Computed values

When hexagonal BeSc₂P₂S (space group P-6m2) (at a pressure of 3 GPa) is calculated with PBE (remark: doubtful: the gap is so narrow that the bands may be inverted), the electron effective mass is 0.56 m_e. When rhombohedral CsPt₂Se₃ (space group R-3m) (+1% (10-10) biaxial strain) is calculated with LDA (remark: doubtful), the electron effective mass is 0.36 m_e. We ran AM05 on HfZrO4 (space group Pmmn) (+0.5% uniaxial strain along [100]) and found that its electron effective mass is 0.85 m_e. We ran PBEsol on monoclinic InGa₄AlN₆ (space group Cm) and found that its electron effective mass is 0.16 m_e. When rhombohedral SiGe (space group R-3m) ((0001) in-plane biaxial strain of +1.5%, no out-of-plane cell relaxation) is calculated with PW91 (remark: doubtful: the gap is so narrow that the bands may be inverted), the electron effective mass is 0.03 m_e. When tetragonal Sb₂S₂Te (space group I4₁md) is calculated with LDA (remark: doubtful: it relaxed to a cell whose proportions differ from the given one's by over 8%), the electron effective mass is 0.29 m_e. When trigonal BeZn₃S₄ (space group P3m1) (+1% (11-20) biaxial strain) is calculated with PBEsol+D3, the electron effective mass is 0.20 m_e. We ran PBEsol on rhombohedral GaAlO₃ (space group R3c) and found that its electron effective mass is 0.33 m_e. We ran r²SCAN+rVV10 on SnGe7S8 (space group Cm) and found that its electron effective mass is 0.29 m_e. When InGa3O6 (space group R3) (+2% biaxial strain in the (0001) plane) is calculated with PBEsol, the electron effective mass is 0.18 m_e. We ran LDA on monoclinic Ge₂Sb₂S₂Te₃ (space group Cm) (remark: doubtful: the gap is so narrow that the bands may be inverted) and found that its electron effective mass is 0.13 m_e. We ran PBEsol on Bi2InGaO6 (space group P-6m2) and found that its electron effective mass is 0.38 m_e. When monoclinic ScInN₂ (space group Cm) is calculated with r2SCAN, the electron effective mass is 0.53 m_e. When monoclinic SnO₂ (space group C2) (-2% (001) biaxial strain) is calculated with PBEsol, the electron effective mass is 0.57 m_e. Experimentally, unstrained SnO2 (P42/mnm) has an electron mass of 0.3 m_e (density-of-states). We ran LDA on trigonal Mg₂ZnO₃ (space group P-3m1) (uniaxial strain ∥ [0001]: +2%) and found that its electron effective mass is 0.29 m_e. We ran r2SCAN on monoclinic Cd₅S₄Se (space group Cm) and found that its electron effective mass is 0.14 m_e. When MgZn7O8 (space group Pm) (-0.8% uniaxial strain along [010]) is calculated with LDA, the electron effective mass is 0.17 m_e. We ran LDA on trigonal WMoS₃Se (space group P3m1) ((0001) in-plane biaxial strain of +2.4%, no out-of-plane cell relaxation) and found that its electron effective mass is 0.36 m_e. When a 2D form of GaGe₂SbS₅ (keeping the ScGe₂SbS₅ lattice) is calculated with r2SCAN (remark: doubtful), the electron effective mass is 0.19 m_e. We ran r2SCAN on calcite-type GaBO₃ (+2% (10-10) biaxial strain) and found that its electron effective mass is 0.54 m_e. We ran GLLB-SC on monoclinic Ga₂B₃N₃P₂ (space group Cm) (at a pressure of 15 GPa) and found that its electron effective mass is 0.45 m_e. We ran PBE on orthorhombic TiSi₂O₆ (space group C222) (+2.4% (100) biaxial strain) (remark: doubtful) and found that its electron effective mass is 2.60 m_e. We ran PBEsol on defect chalcopyrite CdAl₂S₄ (at a pressure of 2 GPa) and found that its electron effective mass is 0.29 m_e. We ran PBE on monoclinic Ag₃VO₄ ((001) in-plane biaxial strain of +3%, no out-of-plane cell relaxation) and found that its electron effective mass is 2.27 m_e.